{"compound": "corundum (alumina)", "system": "substitutional sodium on the aluminum site, lowest formation energy configuration for each q", "method": "r2SCAN meta-GGA", "remark": "the supercell may bias an open shell's anisotropy; not checked against measurements", "rate of change of formation energy with (001) in-plane biaxial tensile strain at charge 0 [meV/%]": -207, "strain sensitivity of the defect formation energy under [100] uniaxial tensile stress, signed minimum over orientations (q = 0) [meV/%]": -87, "highest slope of formation energy vs. tensile strain among defect orientations, uniaxial stress along [100], charge 0 [meV/%]": -54}